First-principles data

We ran HSE06 on the (Vac_{O} + Vac_{O}) complex in rhombohedral perovskite LAO and found that its binding energy (positive if they attract) (Fermi level at the valence band's top) is -0.19 eV, its binding energy (positive if they attract) (Fermi level at mid-gap) is -0.19 eV and its binding energy (positive if they attract) (Fermi level at the conduction band's bottom) is 0.30 eV.